Mg6InGa5 [C2/m], (010) surface, 12.9 Å film by HSE06 (remark: doubtful: it includes the strain energy of another functional's geometry) => surface energy per unit area 0.70 J/m^2
Y2Co2In [C2/c, monoclinic] by PBEsol => near-Fermi-level density of states (DOS, window half-width ≈ 0.4 eV) 0.852 states/eV per atom, spin polarisation near the Fermi level -5.98 %, G_Hill 37.60 GPa, Young's modulus (Voigt–Reuss–Hill average) 99.79 GPa, highest Γ-point phonon frequency of the simulation cell 272.0 1/cm, maximum local spin moment 0.350 Bohr magnetons
FeSi-type PtAl, niobium-on-platinum substitution, 1 of 16 replaced by HISS => near-Fermi-level density of states (DOS, window half-width ≈ 0.4 eV) 0.230 states/eV per atom
Mg2Ni4C [I4_1/amd, tetragonal] by BEEF-vdW (remark: doubtful: it includes the strain energy of another functional's geometry) => enthalpy of formation -0.15 eV atom⁻¹